DFT results

Ti3WTa2 (Amm2, No. 38) (on the lattice of Ta2WMo3) was studied in r2SCAN meta-GGA, where its room-temperature resistivity equals 50.2 micro-ohm cm.
AlYSc2N4 (P3m1, No. 156) was studied in DFT (PBEsol), where its E_f equals -1.61 eV per atom.
AlGaAsSb (Pmc21, No. 26) (+1% biaxial strain in the (100) plane) was studied in HSE06 hybrid DFT, where its lattice constant a equals 4.156 Å, its unit-cell edge length b equals 7.295 Å, its unit-cell parameter c equals 6.940 Å, its calculated density equals 4.630 g/cm3, its mean nearest-neighbour (NN) spacing equals 2.528 Å and its shortest bond length from Sb to its first coordination sphere equals 2.643 Å.
VZrTa4N6 (P-6, No. 174) (on the lattice of Ta4NbVN6) was studied in HSE06 hybrid DFT, where its density of states N(E) averaged over approximately EF ± 0.4 eV equals 0.129 states/eV per atom.
ordered Sc0.5In0.5N (C2/m, No. 12) was studied in DFT (PBEsol), where its static dielectric constant equals 46.7.
Y2LuAlO6 (R-3) (+2% biaxial strain in the (10-10) plane, other dimensions held) was studied in r2SCAN meta-GGA, where its lowest Γ-point phonon frequency excluding acoustic modes (imaginary reported as negative) equals 131.4 cm^-1, its direction-averaged optical dielectric constant equals 3.935 and its long-wavelength refractive index n∞ averaged over polarisation directions equals 1.984.
TiAg2NaF7 (Cm, No. 8) was studied in DFT (PBEsol), where its mean Ag–neighbor distance (9 nearest neighbors) equals 2.647 Å and its mean Na–neighbor distance (9 nearest neighbors) equals 2.590 Å.
Sn3SrO4 (P-62c, No. 190) was studied in r²SCAN+D3(BJ)-ATM, where its me* equals 0.62 m_0.